Simulation summary

[RPBE on rescaled rev-vdW-DF2 geometries] single Pd-for-Si substitution 4.6 Å deep in the Si/Ti-terminated C54-TiSi₂(131) slab, indexed with a < b < c (remark: the same calculation in rev-vdW-DF2 missed its lab check on pure metals): substitution energy E_sub (Pd on the Si site, elemental solid reference states) = 1.10 eV